First-principles data

Al2CuIr2VTi2 (space group P-4m2) / r²SCAN with spin–orbit coupling / orbital contribution to the Ti magnetic moment with spins oriented along the c axis: -0.019 Bohr magnetons / orbital contribution to the V magnetic moment with spins oriented along the c axis: 0.022 Bohr magnetons / mL(Ti) with spins along the a direction: -0.025 Bohr magnetons / mL(V) with spins along the a direction: 0.018 Bohr magnetons
Mg2MnRh9 (space group P4/mmm) / r²SCAN with spin–orbit coupling / orbital contribution to the Mn magnetic moment with spins oriented along the c axis: 0.021 Bohr magnetons / mL(Mn) with spins along the a direction: 0.021 Bohr magnetons